Relaxed structures from a DFT study of an adlayer of iPr-amd on Al/Cu-terminated θ-CuAl2(101)

They can include metastable forms and reference structures, such as a clean host or a free molecule. Learned potentials proposed many of the starting structures, and made any amorphous part.

A slab (Al64C16Cu32H34N4), relaxed in rev-vdW-DF2 with the first 40 atoms held:
150
Lattice="14.366 0 0 -5.9777 13.0633 0 0 0 27.5" pbc="T T F"
Al 4.841 0.175 6
Al 9.481 1.808 6
Al -0.245 3.441 6
Al 4.395 5.074 6
Al 9.035 6.707 6
Al -0.691 8.339 6
Al 3.949 9.972 6
Al 8.589 11.605 6
Cu 0.677 1.055 6.348
Cu 5.317 2.688 6.348
Cu 9.958 4.321 6.348
Cu 0.232 5.954 6.348
Cu 4.872 7.587 6.348
Cu 9.512 9.22 6.348
Cu -0.214 10.852 6.348
Cu 4.426 12.485 6.348
Al 12.49 0.901 6.696
Al 2.764 2.534 6.696
Al 7.404 4.167 6.696
Al -2.322 5.8 6.696
Al 2.318 7.433 6.696
Al 6.958 9.066 6.696
Al -2.768 10.699 6.696
Al 1.872 12.332 6.696
Al 7.045 1.556 7.896
Al 11.685 3.189 7.896
Al 1.959 4.822 7.896
Al 6.599 6.455 7.896
Al -3.127 8.088 7.896
Al 1.513 9.721 7.896
Al 6.153 11.353 7.896
Al -3.573 12.986 7.896
Cu 4.492 1.402 8.244
Cu 9.132 3.035 8.244
Cu -0.594 4.668 8.244
Cu 4.046 6.301 8.244
Cu 8.686 7.934 8.244
Cu -1.04 9.567 8.244
Cu 3.6 11.2 8.244
Cu 8.24 12.833 8.244
Al 10.026 0.645 8.582
Al 0.308 2.28 8.575
Al 4.954 3.913 8.59
Al 9.541 5.556 8.605
Al -0.127 7.178 8.575
Al 4.487 8.817 8.635
Al 9.148 10.439 8.565
Al -0.556 12.071 8.608
Al 12.463 0.869 9.729
Al -2.357 5.738 9.736
Al -2.793 10.667 9.716
Al 2.742 2.47 9.755
Al 7.386 4.123 9.805
Al 2.303 7.377 9.765
Al 6.957 9.021 9.767
Al 1.88 12.283 9.787
Cu 3.65 0.089 10.14
Cu 8.281 1.734 10.14
Cu -1.456 3.358 10.144
Cu 3.18 4.987 10.15
Cu -1.899 8.252 10.112
Cu 7.4 11.524 10.11
Cu 7.801 6.668 10.274
Cu 2.748 9.935 10.271
Al 5.767 1.467 10.477
Al 10.355 3.168 10.517
Al 0.638 4.736 10.473
Al 5.276 6.422 10.516
Al 9.903 8.068 10.506
Al 0.215 9.691 10.512
Al 4.867 11.348 10.506
Al -4.878 12.968 10.492
Al 4.891 3.775 11.537
Al -0.213 7.073 11.547
Al 9.999 0.601 11.616
Al 9.532 5.479 11.641
Al 4.525 8.763 11.625
Al 9.097 10.413 11.629
Al -0.591 11.994 11.639
Al 0.232 2.194 11.668
Cu 7.464 0.313 12.025
Cu 12.074 1.996 12.035
Cu 2.347 3.568 12.029
Cu -2.724 6.88 11.999
Cu 1.933 8.439 12.037
Cu 6.59 10.172 12.011
Cu -3.161 11.791 12.022
Cu 6.978 5.183 12.111
Al -2.715 9.417 12.222
Al 12.058 4.495 12.347
Al 2.176 6.028 12.324
Al 6.761 12.723 12.264
Al 2.802 1.205 12.356
Al 7.412 2.78 12.367
Al 7.187 7.854 12.566
Al 2.169 11.089 12.609
H 4.505 6.024 13.417
H -0.462 9.245 13.563
N 6.421 6.512 13.909
H 4.917 12.203 13.928
H 9.993 8.728 13.977
N 1.375 9.956 14.07
N 8.263 7.694 14.218
N 3.268 11.069 14.246
C 5.069 6.124 14.365
C 0.07 9.451 14.514
H 5.65 4.031 14.627
H 4.356 8.17 14.571
H -0.792 11.448 14.679
C 7.398 6.875 14.792
H 0.843 7.433 14.788
C 9.439 8.305 14.837
C 4.4 11.796 14.818
H 3.936 4.378 14.946
H 10.617 6.474 14.862
H 5.772 10.113 14.854
C 2.354 10.368 14.91
H 9.221 0.555 15.061
C 4.96 4.765 15.07
H 8.447 10.213 15.143
C 4.376 7.236 15.154
H -0.864 7.631 15.228
C -0.765 10.506 15.249
C 0.124 8.115 15.266
H 3.334 6.943 15.36
H -1.804 10.154 15.351
C 10.407 7.335 15.515
C 5.44 10.923 15.524
C 3.965 13.018 15.636
H -3.006 7.856 15.692
C 9.052 9.497 15.718
H 6.322 11.537 15.762
H 10.819 0.586 15.851
H 5.161 4.822 16.149
H 4.871 7.441 16.117
H -4.407 10.016 16.066
H 8.011 5.408 16.209
C 7.482 6.376 16.204
H 0.399 8.233 16.324
H -0.386 10.724 16.258
C 2.4 10.063 16.381
H 10.052 6.967 16.487
H 2.784 9.042 16.529
H 5.075 10.479 16.461
H 6.49 6.209 16.631
H 8.473 9.189 16.604
H 3.499 12.746 16.595
H 8.029 7.073 16.843
H 1.403 10.109 16.83
H 3.055 10.757 16.911

A slab (Al64C16Cu32H34N4), relaxed in rev-vdW-DF2 with the first 40 atoms held:
150
Lattice="14.366 0 0 -5.9777 13.0633 0 0 0 27.5" pbc="T T F"
Al 4.841 0.175 6
Al 9.481 1.808 6
Al -0.245 3.441 6
Al 4.395 5.074 6
Al 9.035 6.707 6
Al -0.691 8.339 6
Al 3.949 9.972 6
Al 8.589 11.605 6
Cu 0.677 1.055 6.348
Cu 5.317 2.688 6.348
Cu 9.958 4.321 6.348
Cu 0.232 5.954 6.348
Cu 4.872 7.587 6.348
Cu 9.512 9.22 6.348
Cu -0.214 10.852 6.348
Cu 4.426 12.485 6.348
Al 12.49 0.901 6.696
Al 2.764 2.534 6.696
Al 7.404 4.167 6.696
Al -2.322 5.8 6.696
Al 2.318 7.433 6.696
Al 6.958 9.066 6.696
Al -2.768 10.699 6.696
Al 1.872 12.332 6.696
Al 7.045 1.556 7.896
Al 11.685 3.189 7.896
Al 1.959 4.822 7.896
Al 6.599 6.455 7.896
Al -3.127 8.088 7.896
Al 1.513 9.721 7.896
Al 6.153 11.353 7.896
Al -3.573 12.986 7.896
Cu 4.492 1.402 8.244
Cu 9.132 3.035 8.244
Cu -0.594 4.668 8.244
Cu 4.046 6.301 8.244
Cu 8.686 7.934 8.244
Cu -1.04 9.567 8.244
Cu 3.6 11.2 8.244
Cu 8.24 12.833 8.244
Al 10.028 0.656 8.582
Al 0.287 2.272 8.607
Al 4.96 3.924 8.572
Al 9.564 5.527 8.601
Al -0.141 7.189 8.571
Al 4.511 8.817 8.577
Al 9.133 10.446 8.588
Al -0.579 12.095 8.575
Al 12.465 0.846 9.731
Al 2.732 2.529 9.689
Al 7.375 4.119 9.75
Al -2.367 5.772 9.708
Al 2.304 7.409 9.708
Al -2.769 10.654 9.717
Al 6.932 9.002 9.771
Al 1.852 12.293 9.751
Cu 8.257 1.73 10.126
Cu 3.209 4.991 10.138
Cu 2.742 9.899 10.147
Cu 7.369 11.522 10.143
Cu 3.655 0.153 10.191
Cu -1.438 3.399 10.194
Cu 7.82 6.613 10.156
Cu -1.872 8.244 10.175
Al 10.372 3.18 10.527
Al 0.562 5.001 10.541
Al 9.872 8.077 10.487
Al 4.816 11.334 10.527
Al -4.879 12.949 10.521
Al 5.682 1.723 10.605
Al 5.273 6.336 10.571
Al 0.187 9.591 10.57
Al -0.569 12.018 11.497
Al 0.333 2.193 11.566
Al 4.442 8.723 11.63
Al 9.966 0.607 11.669
Al 9.545 5.448 11.701
Al 9.047 10.406 11.674
Cu 2.252 3.678 11.922
Cu -3.158 11.773 11.945
Cu 7.441 0.388 12.033
Cu 12.101 1.971 11.967
Cu 6.999 5.234 12.047
Cu -2.838 6.885 11.953
Cu 1.909 8.527 12.028
Cu 6.528 10.138 12.042
Al 4.846 3.86 12.217
Al 2.474 6.195 12.222
Al -0.255 7.126 12.224
Al 3.253 1.455 12.332
Al 7.704 2.917 12.325
Al 6.994 7.749 12.349
Al -2.832 9.384 12.279
Al 1.909 11.049 12.33
Al 6.535 12.651 12.338
Al -1.794 4.685 12.352
H 12.918 2.661 13.942
H -2.05 12.456 13.862
H 4.711 5.702 13.992
H -0.467 8.953 13.999
N 3.966 1.416 14.138
N 4.521 3.673 14.165
N -1.102 4.66 14.162
N -0.523 6.914 14.184
H 0.919 2.946 14.648
C 3.975 0.064 14.753
C 4.311 2.526 14.82
C -1.216 3.327 14.809
C 4.628 4.994 14.845
C -0.797 5.785 14.843
H 1.734 8.283 14.847
H 6.145 0.099 14.946
C -0.438 8.244 14.854
H -4.166 13.001 14.915
H 2.464 5.213 14.992
H 6.786 4.861 15.07
H 11.046 3.592 15.294
H -2.581 8.27 15.255
C 0.098 2.765 15.361
H -0.596 11.635 15.418
H -0.007 1.675 15.485
C 0.908 8.516 15.535
C -0.704 12.73 15.462
C -3.279 12.791 15.532
C 5.917 5.209 15.647
C 3.361 5.429 15.595
C 11.947 3.145 15.741
C -1.647 8.614 15.723
H 6.048 6.287 15.829
H 3.403 6.517 15.761
H 0.977 9.586 15.787
H -1.702 9.71 15.808
H -3.288 11.716 15.772
H 11.758 2.067 15.867
C 4.513 2.46 16.315
H 0.388 3.178 16.339
C -0.819 5.764 16.353
H 2.6 0.286 16.475
H 5.578 2.288 16.53
H 1.052 7.944 16.463
H -0.675 13.019 16.522
H 5.911 4.701 16.62
H 3.238 4.954 16.579
H 12.095 3.578 16.739
H -0.461 4.808 16.739
H -1.852 5.9 16.708
H -1.591 8.211 16.743
H 3.936 1.652 16.768
H 4.229 3.395 16.798
H -0.201 6.554 16.78

A slab (Al64C24Cu32H51N6), relaxed in rev-vdW-DF2 with the first 40 atoms held:
177
Lattice="14.366 0 0 -5.9777 13.0633 0 0 0 27.5" pbc="T T F"
Al 4.841 0.175 6
Al 9.481 1.808 6
Al -0.245 3.441 6
Al 4.395 5.074 6
Al 9.035 6.707 6
Al -0.691 8.339 6
Al 3.949 9.972 6
Al 8.589 11.605 6
Cu 0.677 1.055 6.348
Cu 5.317 2.688 6.348
Cu 9.958 4.321 6.348
Cu 0.232 5.954 6.348
Cu 4.872 7.587 6.348
Cu 9.512 9.22 6.348
Cu -0.214 10.852 6.348
Cu 4.426 12.485 6.348
Al 12.49 0.901 6.696
Al 2.764 2.534 6.696
Al 7.404 4.167 6.696
Al -2.322 5.8 6.696
Al 2.318 7.433 6.696
Al 6.958 9.066 6.696
Al -2.768 10.699 6.696
Al 1.872 12.332 6.696
Al 7.045 1.556 7.896
Al 11.685 3.189 7.896
Al 1.959 4.822 7.896
Al 6.599 6.455 7.896
Al -3.127 8.088 7.896
Al 1.513 9.721 7.896
Al 6.153 11.353 7.896
Al -3.573 12.986 7.896
Cu 4.492 1.402 8.244
Cu 9.132 3.035 8.244
Cu -0.594 4.668 8.244
Cu 4.046 6.301 8.244
Cu 8.686 7.934 8.244
Cu -1.04 9.567 8.244
Cu 3.6 11.2 8.244
Cu 8.24 12.833 8.244
Al 10.008 0.639 8.575
Al 0.308 2.282 8.576
Al 4.979 3.926 8.573
Al 9.534 5.555 8.604
Al -0.118 7.181 8.575
Al 4.489 8.819 8.613
Al 9.134 10.44 8.566
Al -0.592 12.082 8.618
Al 12.448 0.859 9.713
Al 2.749 2.511 9.693
Al -2.347 5.742 9.711
Al -2.799 10.644 9.693
Al 7.384 4.118 9.817
Al 2.308 7.395 9.778
Al 6.949 9.027 9.764
Al 1.86 12.279 9.777
Cu 8.263 1.72 10.135
Cu 3.19 5.008 10.117
Cu -1.901 8.254 10.114
Cu 7.395 11.527 10.12
Cu 3.598 0.14 10.204
Cu -1.425 3.326 10.181
Cu 7.794 6.678 10.275
Cu 2.751 9.933 10.251
Al 5.764 1.456 10.481
Al 10.321 3.149 10.484
Al 0.645 4.682 10.485
Al 5.286 6.41 10.504
Al 9.9 8.062 10.499
Al 0.224 9.676 10.503
Al 4.863 11.336 10.511
Al 0.959 0.056 10.6
Al 4.889 3.765 11.518
Al -0.198 7.059 11.506
Al 9.951 0.579 11.617
Al 9.507 5.48 11.618
Al 4.537 8.745 11.6
Al 9.066 10.401 11.631
Al -0.596 11.975 11.611
Cu 2.389 3.593 11.941
Cu -3.191 11.745 11.915
Cu 7.439 0.299 12.045
Cu 11.991 1.973 11.991
Cu -2.723 6.878 11.989
Cu 6.582 10.156 12.031
Cu 6.977 5.169 12.111
Cu 1.971 8.451 12.075
Al 0.137 2.346 12.236
Al 11.952 4.487 12.233
Al -2.783 9.386 12.248
Al 2.191 6.025 12.295
Al 6.708 12.715 12.259
Al 2.603 1.233 12.424
Al 7.395 2.76 12.373
Al 2.264 11.11 12.55
Al 7.228 7.866 12.611
H 4.492 6.055 13.373
H -0.366 9.243 13.433
N 6.446 6.419 13.842
N 1.538 9.77 13.925
H -0.835 4.116 14.017
H 4.837 12.375 14.005
H -2.57 12.45 14.149
N 0.313 2.441 14.215
N 3.343 11.021 14.207
N 2.079 0.933 14.282
C 5.077 6.098 14.313
N 8.282 7.575 14.294
H 9.804 8.929 14.351
C 0.201 9.344 14.379
H 5.516 3.964 14.553
H 10.871 6.682 14.559
H 4.529 8.187 14.579
H 0.908 7.302 14.683
H -0.456 11.39 14.675
C 7.441 6.667 14.752
C 2.482 10.21 14.804
H 5.889 10.236 14.781
C 4.391 11.815 14.85
C 1.121 1.634 14.914
H 12.055 2.36 14.912
C -0.473 3.51 14.876
H 3.832 4.426 14.87
H -0.843 7.511 14.853
C 4.88 4.742 15.004
C -3.057 12.998 14.985
H 4.715 1.159 15.079
H 1.212 4.855 15.067
C 4.481 7.239 15.138
C 0.132 7.977 15.07
C 9.377 8.189 15.053
C -0.514 10.418 15.188
H -4.762 11.675 15.207
H 8.998 0.379 15.296
H -1.574 10.14 15.28
H 3.421 7.024 15.351
C 10.527 7.252 15.437
C 5.546 11.024 15.47
C 12.614 3.038 15.576
H 6.394 11.709 15.632
C 0.365 4.509 15.681
C -3.83 11.914 15.742
C 4.064 0.595 15.767
H 11.97 3.909 15.782
H 7.575 4.847 15.835
H -2.992 7.858 15.794
H -3.227 10.997 15.767
C 3.816 12.872 15.798
H -0.262 5.38 15.923
H 8.093 9.718 15.919
H 10.589 0.513 16.09
H 5.084 4.78 16.084
C 7.542 5.926 16.052
H 5.001 7.374 16.101
H 10.27 6.542 16.236
H 0.229 8.048 16.165
H -0.107 10.525 16.205
C 8.827 8.971 16.254
C 2.506 9.857 16.265
H -1.299 12.894 16.265
C 0.892 1.444 16.397
H 2.048 8.88 16.44
H 5.298 10.573 16.444
H 0.212 0.588 16.536
H 3.708 1.297 16.535
H 12.798 2.521 16.528
H 0.764 4.12 16.628
H 8.434 6.2 16.616
H 3.533 9.837 16.639
H 6.662 6.108 16.682
H 3.407 12.428 16.718
H 0.414 2.309 16.85
H 9.643 9.493 16.772
H 1.952 10.608 16.848
H -4.07 12.173 16.78
H 1.814 1.236 16.943
H 8.336 8.312 16.984

A slab (Al64C24Cu32H51N6), relaxed in rev-vdW-DF2 with the first 40 atoms held:
177
Lattice="14.366 0 0 -5.9777 13.0633 0 0 0 27.5" pbc="T T F"
Al 4.841 0.175 6
Al 9.481 1.808 6
Al -0.245 3.441 6
Al 4.395 5.074 6
Al 9.035 6.707 6
Al -0.691 8.339 6
Al 3.949 9.972 6
Al 8.589 11.605 6
Cu 0.677 1.055 6.348
Cu 5.317 2.688 6.348
Cu 9.958 4.321 6.348
Cu 0.232 5.954 6.348
Cu 4.872 7.587 6.348
Cu 9.512 9.22 6.348
Cu -0.214 10.852 6.348
Cu 4.426 12.485 6.348
Al 12.49 0.901 6.696
Al 2.764 2.534 6.696
Al 7.404 4.167 6.696
Al -2.322 5.8 6.696
Al 2.318 7.433 6.696
Al 6.958 9.066 6.696
Al -2.768 10.699 6.696
Al 1.872 12.332 6.696
Al 7.045 1.556 7.896
Al 11.685 3.189 7.896
Al 1.959 4.822 7.896
Al 6.599 6.455 7.896
Al -3.127 8.088 7.896
Al 1.513 9.721 7.896
Al 6.153 11.353 7.896
Al -3.573 12.986 7.896
Cu 4.492 1.402 8.244
Cu 9.132 3.035 8.244
Cu -0.594 4.668 8.244
Cu 4.046 6.301 8.244
Cu 8.686 7.934 8.244
Cu -1.04 9.567 8.244
Cu 3.6 11.2 8.244
Cu 8.24 12.833 8.244
Al 9.979 0.655 8.606
Al 0.329 2.279 8.571
Al 4.932 3.92 8.616
Al 9.574 5.541 8.565
Al -0.139 7.184 8.621
Al 4.478 8.806 8.574
Al 9.144 10.444 8.581
Al -0.559 12.088 8.577
Al 12.462 0.842 9.708
Al -2.356 5.756 9.681
Al 6.914 9.024 9.714
Al -2.779 10.674 9.693
Al 2.754 2.492 9.779
Al 7.393 4.13 9.765
Al 2.315 7.384 9.781
Al 1.852 12.286 9.809
Cu 3.633 0.109 10.116
Cu -1.456 3.354 10.105
Cu 7.836 6.636 10.12
Cu 2.733 9.891 10.139
Cu -1.925 8.299 10.203
Cu 7.404 11.487 10.169
Cu 8.24 1.775 10.27
Cu 3.188 5.034 10.257
Al 5.725 1.52 10.51
Al 10.346 3.163 10.499
Al 0.662 4.779 10.502
Al 5.3 6.45 10.51
Al 0.23 9.63 10.489
Al 4.795 11.323 10.494
Al -4.898 12.842 10.48
Al 9.801 8.204 10.606
Al 0.243 2.156 11.498
Al -0.652 11.942 11.53
Al 9.956 0.584 11.636
Al 4.974 3.857 11.602
Al 9.514 5.501 11.618
Al -0.153 7.075 11.621
Al 4.428 8.758 11.624
Cu -2.754 6.849 11.925
Cu -3.178 11.757 11.925
Cu 12.088 1.986 11.983
Cu 7.019 5.272 12.022
Cu 1.912 8.469 12.044
Cu 6.482 10.153 11.996
Cu 7.414 0.287 12.112
Cu 2.399 3.542 12.07
Al 12.073 4.505 12.217
Al 6.465 12.669 12.239
Al 2.625 1.115 12.301
Al 7.146 7.823 12.268
Al 8.995 10.415 12.318
Al -2.861 9.4 12.38
Al 1.884 10.946 12.363
Al 7.665 2.969 12.571
Al 2.624 6.18 12.562
H 4.935 1.194 13.392
H 0.035 4.213 13.453
N 6.864 1.618 13.891
H 10.466 3.79 14.046
N 1.907 4.834 13.954
H 5.184 7.47 14.004
N 8.733 2.747 14.233
N 3.699 6.104 14.217
C 5.501 1.269 14.341
H -1.808 7.738 14.254
N -3.122 9.293 14.299
N 9.209 10.434 14.307
H 7.279 11.063 14.266
H 0.289 0.025 14.393
C 0.59 4.345 14.403
H -0.4 9.733 14.389
H 4.866 3.337 14.563
H 0.067 12.234 14.613
H 1.368 2.322 14.704
H -0.13 6.365 14.717
H 11.093 1.489 14.777
C 7.849 1.931 14.783
C 2.839 5.301 14.827
H 6.263 5.351 14.763
H -0.387 2.481 14.894
C 9.915 3.315 14.88
C 4.745 6.91 14.851
H -1.654 12.599 14.867
C -2.085 8.499 15.013
C -4.07 9.993 14.952
C 8.089 11.096 15.024
C -0.63 12.973 15.036
C 4.843 2.397 15.137
C 0.576 2.976 15.098
H -1.252 5.085 15.238
C -0.191 5.381 15.205
H 3.788 2.143 15.328
H 8.948 5.212 15.307
H 3.357 8.521 15.3
C -0.801 9.279 15.31
C 8.305 12.586 15.299
C 10.886 2.301 15.491
C 5.905 6.121 15.465
H 6.746 6.81 15.649
H 7.343 13.051 15.571
H 11.841 2.809 15.701
H -0.029 8.596 15.701
C 9.533 4.447 15.84
C 4.166 7.965 15.8
H 10.761 7.297 16.008
H 7.497 9.246 16.007
H -0.946 10.082 16.049
H 8.332 0.35 16.123
H 5.334 2.572 16.108
H 4.952 8.681 16.08
H -5.349 12.792 16.112
H -0.468 13.024 16.123
C 7.918 1.372 16.173
H 0.681 3.053 16.191
H 10.443 4.92 16.238
H 0.167 5.471 16.242
C -2.598 7.69 16.211
C 7.503 10.328 16.214
C 2.846 4.99 16.297
H 10.532 1.864 16.435
H 5.657 5.645 16.426
H -1.929 6.836 16.377
C -3.865 10.338 16.412
H 6.459 10.65 16.352
H 2.436 3.995 16.49
H 6.925 1.301 16.624
H -2.799 10.372 16.65
H -4.288 11.322 16.628
H 8.935 4.088 16.692
H 3.862 5.038 16.699
H 3.77 7.522 16.727
H 8.556 1.976 16.823
H 2.236 5.726 16.843
H -2.622 8.262 17.147
H -4.344 9.611 17.079
H 8.026 10.504 17.163

A slab (Al64C24Cu32H51N6), relaxed in rev-vdW-DF2 with the first 40 atoms held:
177
Lattice="14.366 0 0 -5.9777 13.0633 0 0 0 27.5" pbc="T T F"
Al 4.841 0.175 6
Al 9.481 1.808 6
Al -0.245 3.441 6
Al 4.395 5.074 6
Al 9.035 6.707 6
Al -0.691 8.339 6
Al 3.949 9.972 6
Al 8.589 11.605 6
Cu 0.677 1.055 6.348
Cu 5.317 2.688 6.348
Cu 9.958 4.321 6.348
Cu 0.232 5.954 6.348
Cu 4.872 7.587 6.348
Cu 9.512 9.22 6.348
Cu -0.214 10.852 6.348
Cu 4.426 12.485 6.348
Al 12.49 0.901 6.696
Al 2.764 2.534 6.696
Al 7.404 4.167 6.696
Al -2.322 5.8 6.696
Al 2.318 7.433 6.696
Al 6.958 9.066 6.696
Al -2.768 10.699 6.696
Al 1.872 12.332 6.696
Al 7.045 1.556 7.896
Al 11.685 3.189 7.896
Al 1.959 4.822 7.896
Al 6.599 6.455 7.896
Al -3.127 8.088 7.896
Al 1.513 9.721 7.896
Al 6.153 11.353 7.896
Al -3.573 12.986 7.896
Cu 4.492 1.402 8.244
Cu 9.132 3.035 8.244
Cu -0.594 4.668 8.244
Cu 4.046 6.301 8.244
Cu 8.686 7.934 8.244
Cu -1.04 9.567 8.244
Cu 3.6 11.2 8.244
Cu 8.24 12.833 8.244
Al 9.98 0.655 8.605
Al 0.328 2.279 8.573
Al 4.932 3.921 8.615
Al 9.575 5.541 8.565
Al -0.14 7.183 8.62
Al 4.476 8.804 8.576
Al 9.143 10.445 8.58
Al -0.554 12.089 8.576
Al 12.463 0.841 9.712
Al -2.355 5.749 9.683
Al 6.914 9.022 9.713
Al -2.78 10.677 9.689
Al 2.753 2.495 9.778
Al 7.393 4.128 9.765
Al 2.312 7.384 9.781
Al 1.853 12.284 9.818
Cu 3.634 0.113 10.114
Cu -1.457 3.353 10.11
Cu 7.837 6.631 10.119
Cu 2.732 9.89 10.141
Cu -1.926 8.299 10.2
Cu 7.405 11.488 10.173
Cu 8.24 1.776 10.273
Cu 3.191 5.035 10.255
Al 5.729 1.517 10.507
Al 10.345 3.16 10.5
Al 0.664 4.777 10.501
Al 5.302 6.444 10.509
Al 0.229 9.627 10.486
Al 4.796 11.314 10.493
Al -4.898 12.846 10.482
Al 9.795 8.208 10.607
Al 0.241 2.158 11.504
Al -0.652 11.94 11.526
Al 9.954 0.579 11.628
Al 4.977 3.852 11.6
Al 9.508 5.498 11.624
Al -0.152 7.075 11.614
Al 4.427 8.752 11.623
Cu -2.757 6.843 11.912
Cu -3.168 11.768 11.922
Cu 12.088 1.981 11.989
Cu 7.019 5.265 12.027
Cu 1.907 8.468 12.047
Cu 6.486 10.141 11.994
Cu 7.416 0.282 12.116
Cu 2.407 3.547 12.069
Al 12.047 4.494 12.23
Al 6.445 12.658 12.242
Al 2.622 1.12 12.302
Al 7.143 7.813 12.264
Al 8.999 10.442 12.295
Al -2.857 9.408 12.364
Al 1.859 10.934 12.377
Al 7.677 2.972 12.589
Al 2.653 6.195 12.561
H 4.939 1.187 13.379
H 0.054 4.256 13.433
N 6.878 1.583 13.87
N 1.93 4.854 13.942
H 5.194 7.504 14.031
H -1.683 7.855 14.148
H 7.747 11.896 14.109
H 10.375 3.924 14.186
N 3.724 6.12 14.223
C 5.51 1.252 14.326
N 8.736 2.72 14.263
N -3.158 9.264 14.268
N 9.27 10.553 14.281
C 0.607 4.378 14.385
H 4.917 3.333 14.558
H 0.028 12.202 14.592
H 11.224 1.636 14.66
H 1.368 2.353 14.682
H -0.111 6.4 14.694
C 7.865 1.868 14.774
C 2.863 5.31 14.822
H 6.295 5.387 14.759
H -0.386 2.523 14.862
C 4.761 6.926 14.87
C -4.079 9.99 14.937
H -1.679 12.612 14.865
C 9.875 3.317 14.965
C -2.187 8.394 14.977
H -0.587 9.856 15.002
H 6.75 9.909 15.002
C 8.285 11.43 14.961
C -0.644 12.96 15.024
C 4.877 2.39 15.127
C 0.579 3.01 15.075
H 11.02 6.577 15.07
H 1.31 -0.001 15.229
H -1.226 5.118 15.227
C -0.168 5.418 15.186
H 3.817 2.156 15.319
H 3.368 8.528 15.338
C 10.933 2.329 15.466
C 5.928 6.141 15.474
H 8.764 5.074 15.598
H 6.76 6.837 15.672
C -1.047 9.132 15.692
C 7.2 10.638 15.693
C -5.543 12.634 15.742
H 14.015 0.342 15.759
H 11.832 2.892 15.761
C -2.897 7.292 15.777
C 4.17 7.961 15.835
H 8.147 0.156 16
C 9.401 4.296 16.045
H -0.267 8.407 15.974
H 6.405 11.323 16.029
C 7.936 1.23 16.13
H 5.373 2.55 16.098
H 4.952 8.67 16.144
H -0.468 13.008 16.109
H 0.679 3.082 16.17
H 0.195 5.514 16.221
H 10.613 1.74 16.336
C 2.871 4.975 16.287
H 5.682 5.645 16.425
H -2.183 6.751 16.414
H 10.661 7.663 16.418
C -3.902 10.25 16.417
H 2.485 3.967 16.459
H 10.266 4.784 16.517
H -3.362 11.202 16.543
H -1.349 9.669 16.601
H 7.578 10.095 16.573
H 6.979 1.313 16.657
H 3.883 5.041 16.695
H 3.761 7.497 16.746
H 8.715 1.67 16.753
H 8.823 3.795 16.836
H 2.238 5.684 16.842
H -5.277 12.417 16.785
H -3.316 9.476 16.909
H 9.505 10.333 16.934
